With DFT-r2SCAN, we obtain for GaFe2Y6 [Immm, no. 71] an elastic constant (C11) of 89.0 GPa, an elastic constant (C12) of 35.1 GPa, an elastic constant (C13) of 45.6 GPa, an elastic constant (C22) of 91.4 GPa, an elastic constant (C23) of 33.3 GPa and an elastic constant (C33) of 80.9 GPa.
Calculations on Al2Cs2Si3O10 [Fdd2, no. 43] with DFT-r2SCAN yield an elastic constant (C11) of 46.1 GPa, an elastic constant (C12) of 23.5 GPa, an elastic constant (C13) of 10.9 GPa, an elastic constant (C22) of 51.3 GPa, an elastic constant (C23) of 12.0 GPa and an elastic constant (C33) of 96.0 GPa.
Calculations on Al3GaAu2Ca2 [Cm, no. 8] with DFT-r2SCAN yield an elastic constant (C46) of 0.4 GPa.
Calculations on Y4Te2SeS4 [C2/m, no. 12] with r²SCAN+rVV10 yield an elastic constant (C11) of 104 GPa, an elastic constant (C12) of 39.8 GPa, an elastic constant (C13) of 38.0 GPa, an elastic constant (C22) of 98.6 GPa, an elastic constant (C23) of 38.8 GPa and an elastic constant (C33) of 101 GPa.
With DFT-r2SCAN, we obtain for SnGa3Cu4Y2 [P-4m2, no. 115] an elastic constant (C11) of 166 GPa, an elastic constant (C12) of 47.6 GPa, an elastic constant (C13) of 82.7 GPa, an elastic constant (C33) of 147 GPa, an elastic constant (C44) of 43.1 GPa and an elastic constant (C66) of 41.8 GPa.
Calculations on C4H11ClSi [Pna21, no. 33] with r²SCAN+rVV10 yield an elastic constant (C44) of 2.3 GPa, an elastic constant (C55) of 4.1 GPa and an elastic constant (C66) of 4.0 GPa.
With DFT-r2SCAN, we obtain for BaO2F [Cm, no. 8] an elastic constant (C44) of 3.1 GPa, an elastic constant (C55) of 9.9 GPa, an elastic constant (C66) of 11.0 GPa, an elastic constant (C15) of -4.3 GPa, an elastic constant (C25) of 11.1 GPa and an elastic constant (C35) of -1.2 GPa.
Calculations on CuBSe2 [Pna21] with DFT-r2SCAN yield an elastic constant (C44) of 50.8 GPa, an elastic constant (C55) of 46.8 GPa and an elastic constant (C66) of 54.5 GPa.
Calculations on CuSnF6 [P-1] with DFT-r2SCAN yield an elastic constant (C24) of -10.8 GPa, an elastic constant (C25) of 1.1 GPa, an elastic constant (C26) of -4.9 GPa, an elastic constant (C34) of 13.5 GPa, an elastic constant (C35) of -5.7 GPa and an elastic constant (C36) of -5.1 GPa.
With r²SCAN+rVV10, we obtain for ScCu2Bi2O4Se2 [I4/mmm, no. 139] an elastic constant (C11) of 168 GPa, an elastic constant (C12) of 94.5 GPa, an elastic constant (C13) of 40.4 GPa, an elastic constant (C33) of 101 GPa, an elastic constant (C44) of 34.8 GPa and an elastic constant (C66) of 82.5 GPa.
Calculations on La3Au5Zn6 [Immm] with DFT-r2SCAN yield an elastic constant (C44) of 34.5 GPa, an elastic constant (C55) of 18.1 GPa and an elastic constant (C66) of 37.0 GPa.
Calculations on Rh5PtZn6 [Cmmm] with DFT-r2SCAN yield an elastic constant (C44) of 112 GPa, an elastic constant (C55) of 112 GPa and an elastic constant (C66) of 54.7 GPa.
With r²SCAN+rVV10, we obtain for Sr3Rh2Bi4 [C2/m] an elastic constant (C46) of 6.9 GPa.
With DFT-r2SCAN, we obtain for Ga2Pt5La [Immm, no. 71] an elastic constant (C11) of 211 GPa, an elastic constant (C12) of 138 GPa, an elastic constant (C13) of 118 GPa, an elastic constant (C22) of 321 GPa, an elastic constant (C23) of 139 GPa and an elastic constant (C33) of 235 GPa.
With DFT-r2SCAN, we obtain for NiTi3Si3 [C2/m, no. 12] an elastic constant (C46) of 12.2 GPa.
With r²SCAN+rVV10, we obtain for C4H7ONICl [P-1, no. 2] an elastic constant (C11) of 19.0 GPa, an elastic constant (C12) of 10.4 GPa, an elastic constant (C13) of 11.6 GPa, an elastic constant (C22) of 18.7 GPa, an elastic constant (C23) of 10.4 GPa and an elastic constant (C33) of 17.9 GPa.